{"compound": "Pr₂Co₃CuB₄ (praseodymium cobalt copper boride)", "space_group": "C222, No. 21", "method": "PET-OMat-S (machine-learned potential)", "volume [Å^3/atom]": 13.1}
{"compound": "Zr₂Ge (zirconium germanide)", "space_group": "I4/mcm, No. 140", "method": "DFT-r2SCAN", "volume [Å^3/atom]": 20.0}
{"compound": "GaInSe₂I₂", "space_group": "Cm, No. 8", "system": "(010) biaxial strain, ε = -1.5%", "method": "DFT (LDA)", "volume [Å^3/atom]": 30.4}
{"compound": "La₂OS₂", "space_group": "Ibam, No. 72", "method": "MACE-MPA-0 (machine-learned potential)", "volume [Å^3/atom]": 22.5}